CCSD(T)//ωB97X-D3(BJ) gives the gas-phase dissociative ionization e⁻ + InF3(NHMe2) → InF3 + HNMe2⁺ + 2 e⁻ (remark: not checked against measurements) a thermodynamic energy threshold E_thr at 0 K of 10.01 eV.